Calculated properties

formula, case, method, remark, result
Ru on the Si site at the (103)[010] symmetric tilt grain boundary in C11b MoSi₂, "most stable site, one solute atom per 0.99 nm²", r2SCAN, may not be fully relaxed, nearest Si neighbor distance of the Ru solute 2.19 Å; nearest Mo neighbor distance of the Ru solute 2.76 Å; atoms-in-molecules (AIM) charge of the Ru solute atom -1.43 e; Hirshfeld spin moment of the Ru solute 0.00 μ_B; Voronoi atomic volume of segregated Ru 14.0 Å3
ruthenium substituted on a Ti site at the CSL interface between C54-type TiSi₂(001) and bilayer graphene, "most stable site, one solute atom per 0.59 nm², matched at 1:4 surface cells, rotated by 0.1°, graphene strained by -2.8% and -3.4%, with a the shortest axis and c the longest", r2SCAN+rVV10, "an idealized interface, with no sites tried inside the graphene", nearest Si neighbor distance of the Ru solute 2.34 Å; nearest Ti neighbor distance of the Ru solute 3.01 Å; atoms-in-molecules (AIM) charge of the Ru solute atom -1.00 e; Voronoi atomic volume of segregated Ru 15.3 Å3